Q: What does PBEsol give for a neutral missing Ni atom (v<sub>Ni</sub>) in tetragonal Mg<sub>4</sub>RhNi [P4/mmm] (24-atom host supercell)?
A: The density of states within about 0.4 eV of the Fermi energy is 0.423 states/eV per atom.

Q: What does AM05 give for tetragonal NiCu<sub>2</sub>Al<sub>3</sub> [P4/mmm]?
A: The density of states within about 0.4 eV of the Fermi energy is 0.228 states/eV per atom.

Q: What does PBEsol give for rhombohedral Hf<sub>3</sub>ZrTiN<sub>5</sub> [R3m]?
A: The density of states within about 0.4 eV of the Fermi energy is 0.322 states/eV per atom.

Task: estimate the r2SCAN result for hexagonal Ba<sub>3</sub>CrN<sub>3</sub> [P6<sub>3</sub>/m].
Answer: density of states within about 0.4 eV of the Fermi energy 0.168 states/eV per atom

Task: estimate the LDA result for tetragonal TaTiMoPt [I4/mmm].
Answer: density of states within about 0.4 eV of the Fermi energy 0.745 states/eV per atom

Q: What does TM give for an Au dopant on an Ag site (Au<sub>Ag</sub>) (next to 12 Ag) in rhombohedral PtAg<sub>4</sub> [R-3m] (sublattice concentration 1/28)?
A: The density of states within about 0.4 eV of the Fermi energy is 0.334 states/eV per atom.

Q: What does optPBE-vdW give for Sc3Ru2Co [C2/m]?
A: The density of states within about 0.4 eV of the Fermi energy is 0.819 states/eV per atom.

Task: estimate the LDA result for cubic Y<sub>3</sub>GeC [Pm-3m].
Answer: density of states within about 0.4 eV of the Fermi energy 0.432 states/eV per atom

Task: estimate the r2SCAN+SOC result for a neutral missing N atom (v<sub>N</sub>) (next to 2 Hf and 4 Ti) in tetragonal Hf<sub>3</sub>ZrTi<sub>2</sub>N<sub>6</sub> [P4/mmm] (48-atom host supercell).
Answer: density of states within about 0.4 eV of the Fermi energy 0.377 states/eV per atom

Q: What does r2SCAN-L give for a neutral H interstitial (H<sub>i</sub>) in hexagonal HfRh<sub>6</sub>Ge<sub>3</sub>P [P-6m2] (33-atom host supercell)?
A: The density of states within about 0.4 eV of the Fermi energy is 0.457 states/eV per atom.

Q: What does r2SCAN+SOC give for a neutral P vacancy in Y4AsP2 [P21/m] (28-atom cell)?
A: The density of states within about 0.4 eV of the Fermi energy is 0.620 states/eV per atom.

Task: estimate the MS1 result for a N dopant on a B site (N<sub>B</sub>) (3-fold site) in orthorhombic MgCrFe<sub>2</sub>B<sub>4</sub> [Pmmm] (sublattice concentration 1/16).
Answer: density of states within about 0.4 eV of the Fermi energy 0.414 states/eV per atom, spin polarization near the Fermi level 6.48 %, cell spin magnetic moment 18.61 Bohr magnetons and largest local magnetic moment (spin contribution) 1.806 Bohr magnetons

Task: estimate the HSE06 result for tetragonal PuPt<sub>2</sub>Si<sub>2</sub> [P4/nmm] (remark: not the ground state).
Answer: density of states within about 0.4 eV of the Fermi energy 0.379 states/eV per atom, spin polarization near the Fermi level -1.75 % and largest local magnetic moment (spin contribution) 4.929 Bohr magnetons

Task: estimate the r2SCAN result for Ti2RhPtAg2Al2 [P-4m2].
Answer: density of states within about 0.4 eV of the Fermi energy 0.558 states/eV per atom

Q: What does LDA give for tetragonal Zr<sub>4</sub>NbGa<sub>3</sub> [I4/mcm]?
A: The density of states within about 0.4 eV of the Fermi energy is 0.985 states/eV per atom.

Q: What does r2SCAN+SOC give for trigonal Sr<sub>2</sub>AuIn<sub>6</sub> [P-3]?
A: The density of states within about 0.4 eV of the Fermi energy is 0.445 states/eV per atom.

Q: What does r2SCAN give for a Mn dopant on a Ti site (Mn<sub>Ti</sub>) in tetragonal TiPd<sub>6</sub>In [P4/mmm] (sublattice concentration 1/4)?
A: The density of states within about 0.4 eV of the Fermi energy is 0.599 states/eV per atom, the spin polarization near the Fermi level is 2.11 %, the cell spin magnetic moment is 4.544 Bohr magnetons and the largest local magnetic moment (spin contribution) is 4.303 Bohr magnetons.

Task: estimate the HISS result for neutral antisite Au on the Mg sublattice (AuMg) in AuMg3N [Pm-3m] (40-atom supercell).
Answer: density of states within about 0.4 eV of the Fermi energy 0.263 states/eV per atom

Task: estimate the HSE06 result for a neutral Ta vacancy (site 2 of 5) in Ta11Nb [C2/m] (36-atom cell).
Answer: density of states within about 0.4 eV of the Fermi energy 1.030 states/eV per atom

Q: What does PBEsol give for orthorhombic Hf<sub>3</sub>Ta<sub>4</sub>TiSi<sub>4</sub> [Amm2]?
A: The density of states within about 0.4 eV of the Fermi energy is 0.537 states/eV per atom, the Voigt–Reuss–Hill shear modulus is 125.2 GPa, the Young's modulus (Voigt–Reuss–Hill average) is 306.0 GPa, the Γ-point frequency of the computational cell's topmost phonon branch is 414.1 cm⁻¹, the excess enthalpy over a mechanical mixture of P4/mbm TaTiSi and P4/mbm HfTaSi is 5.186 meV atom⁻¹ and the Voigt-Reuss-Hill Poisson ratio ν<sub>VRH</sub> is 0.222.

Task: estimate the LDA result for monoclinic NbSi<sub>2</sub>C<sub>3</sub> [Cm].
Answer: density of states within about 0.4 eV of the Fermi energy 0.388 states/eV per atom

Q: What does SOGGA11 give for Nb23ReAl8 [I-4m2]?
A: The density of states within about 0.4 eV of the Fermi energy is 1.186 states/eV per atom.

Q: What does SOGGA give for Ce4Fe3B6 [R-3m]?
A: The density of states within about 0.4 eV of the Fermi energy is 1.174 states/eV per atom, the spin polarization near the Fermi level is -2.12 % and the largest local magnetic moment (spin contribution) is 2.548 Bohr magnetons.

Task: estimate the HSE06 result for Pd [Fm-3m].
Answer: density of states within about 0.4 eV of the Fermi energy 1.413 states/eV per atom

Q: What does r2SCAN give for Sc4Pd2CuIn [R-3m]?
A: The density of states within about 0.4 eV of the Fermi energy is 0.661 states/eV per atom.

Q: What does MS-PBEl give for a neutral Pd vacancy (site 2 of 4) in YZr2Pd9 [P4/mmm] (24-atom cell)?
A: The density of states within about 0.4 eV of the Fermi energy is 0.155 states/eV per atom.

Task: estimate the r2SCAN+D3(BJ)-ATM result for a S dopant on a Se site (S<sub>Se</sub>) (next to 1 Ir and 2 Sn) in monoclinic IrSnSe<sub>4</sub> [C2/m] (sublattice concentration 1/24).
Answer: density of states within about 0.4 eV of the Fermi energy 0.583 states/eV per atom

Task: estimate the PBEsol result for a neutral Fe-on-Pt antisite in FePt2Ni [P4/mmm] (32-atom cell).
Answer: density of states within about 0.4 eV of the Fermi energy 0.867 states/eV per atom, spin polarization near the Fermi level -50.12 %, cell spin magnetic moment 40.11 Bohr magnetons and largest local magnetic moment (spin contribution) 3.171 Bohr magnetons

Q: What does TM give for Ta2Pd3 [I4/mmm]?
A: The density of states within about 0.4 eV of the Fermi energy is 0.694 states/eV per atom.

Q: What does r2SCAN give for a neutral Sc-on-Rh antisite in Sc3RhGa2 [P4/mmm] (24-atom cell)?
A: The density of states within about 0.4 eV of the Fermi energy is 0.610 states/eV per atom.

Q: What does revTPSS give for AlPt5P [P4/mmm]?
A: The density of states within about 0.4 eV of the Fermi energy is 0.202 states/eV per atom.

Q: What does LDA give for a neutral Si-on-Au antisite defect (Si<sub>Au</sub>) in rhombohedral Pd<sub>2</sub>AuSi<sub>4</sub> [R-3m] (28-atom host supercell)?
A: The density of states within about 0.4 eV of the Fermi energy is 0.321 states/eV per atom.